Li2SrBr4 (P4122)
functional: HSEsol
theoretical band gap: 5.75 eV

Cs8Mg32Sb3As21 (P4mm)
functional: r2SCAN
mass density: 3.53 g/cm^3
formation energy ΔE_cp relative to the most competing phases: 7 meV atom⁻¹
crystal binding energy relative to isolated atoms: 2.80 eV/atom

Li2AlNbO4 (P6_3/mmc, No. 194)
functional: r2SCAN
theoretical band gap: 2.20 eV

Sr2(CN2)F2 (P63/mmc)
functional: HSE06
theoretical direct gap E_g^dir: 5.04 eV

Sn5As6 (C2/m, No. 12)
functional: r2SCAN
magnetic moment: 0.00 μB/atom

LiCuP2N4 (Pc, No. 7)
functional: HSE06
theoretical direct gap E_g^dir: 4.83 eV

Pb3TiO5 (Pmc21)
functional: G₀W₀@r2SCAN (with r2SCAN's spin-orbit coupling added)
theoretical lowest direct G₀W₀ quasiparticle gap including SOC: 3.72 eV
smallest vertical gap minus band gap by single-shot GW including spin-orbit effects: 0.43 eV

Mg4CrRhV6O16 (R-3m)
functional: r2SCAN
volume per atom: 10.6 Å3/atom

B-niobium pentoxide
functional: r2SCAN+rVV10
E_f: -2.93 eV/atom
experiment: Nb2O5 (phase not stated): formation enthalpy = -1898.7 kJ/mol

Mo5O12 (R-3c, No. 167)
functional: r2SCAN+U
largest site-resolved magnetic moment: 1.63 μ_B
saturation magnetisation μ_0M_s: 0.00 T
E(lowest non-FM order) − E(FM): -29 meV per magnetic atom

(1 1 0)-oriented ScNi4Ge surface (Cmmm, No. 65)
functional: RPBE
RPBE E_ads(N2, molecular): -1.33 eV

CaZnGe (P6_3/mmc, No. 194)
functional: PBEsol
magnetic moment: 0.00 μB/atom